Calculated properties

crystal; space group; case; theory; remark; result
gas-phase reaction Cu(NEtMe) → Cu(NHMe) + C2H4; -; -; transition-state theory on r²SCAN-D4//PBE0-D3(BJ); "not checked against measurements; the program warned about an electronic state"; "log10[k∞(200 °C)/s⁻¹] -9.1; log10[k∞(300 °C)/s⁻¹] -5.2; log10[k∞(400 °C)/s⁻¹] -2.4"
monoclinic O2Zr; P2_1/c; H(i)-F(i) associate, ground-state structure at each charge state q; DD-r²SCAN; "the pair may not be bound; not checked against measurements"; "(0/-2) transition level above the valence band 4.76 eV; pressure coefficient of the (0/-2) charge transition level with respect to the valence band edge 7 meV/GPa; pressure coefficient of the (0/-2) transition level relative to the conduction band, as depth below the CBM -5 meV/GPa"
Σ11(113)[1-10] symmetric tilt boundary in an fcc Cu bicrystal; -; -; GGA-PBEsol; not checked against measurements; separation work 3.52 J/m²
the reaction Al(CH3CH(CH2)CH3)3Cl* → Al(CH3CH(CH2)CH3)3* + Cl* on Al-terminated RuAl(100); -; -; rev-vdW-DF2; this method puts whole depositions too far uphill; ΔEr (each adsorbed species calculated separately) 0.05 eV